Calculated properties

According to TM, the (110) surface plane of AlNiRhMn (F$\bar{4}$3m) (thickness t = 4.1 Å) has a DOS within ~0.2 eV of E$_F$ of 0.496 states/eV per atom, a spin polarization ratio near the Fermi energy of 11.20 % and a max. atomic spin moment m$_s$ of 3.787 μB.
At the r2SCAN level, the (001) surface plane of Ni$_4$Co (I4/m) (thickness t = 6.9 Å) shows a specific surface energy of 2.52 J m-2.
At the LDA level, neutral interstitial arsenic ($\mathrm{As_{i}}$) in Al$_5$Ga$_2$As$_7$ (Cm) (42-atom simulation cell) shows a net spin magnetization integrated over the cell of 1 μB and a max. atomic spin moment m$_s$ of 0.447 μB.
According to PET-OMAD-S (machine-learned potential), the (11$\bar{2}$0) surface plane of Sn$_2$Pb$_3$Se$_5$ (R$\bar{3}$m) (thickness t = 6.4 Å) has a specific surface energy of 0.58 J m-2.